DFT results

When Ga on Al's site next to a vacancy of N in wurtzite AlN (P63mc) (charge -2, spin 1/2, about Cs symmetry, nucleus: Al with 3 N at 1.94 to 1.96 Å, 2.71 Å from the atom with the most spin, mean of 2 alike) is calculated with DD-PBE0 on HSE06 geometries (remark: the isotropic part lacks core polarization), the isotropic ²⁷Al hyperfine coupling a is 337 MHz and the axial ²⁷Al hyperfine coupling b (A∥ = a + 2b) is 19.7 MHz.

When Al substituting for Ga adjacent to Li substituting for Ga (Al(Ga)–Li(Ga)) in monoclinic gallium(III) oxide (charge +1, spin 3/2, on the Ga site with 4 O at a mean 1.84 Å and the Ga site with 6 O at a mean 2.00 Å, about C1 symmetry, nucleus: Al with 6 O at 1.87 to 2.02 Å, part of the defect, 1.94 Å from the atom with the most spin) is calculated with r²SCAN on HSE06 geometries (remark: the ground state is unsure; the isotropic part lacks core polarization), the isotropic ²⁷Al hyperfine coupling a is -7.50 MHz and the axial ²⁷Al hyperfine coupling b (A∥ = a + 2b) is 0.35 MHz.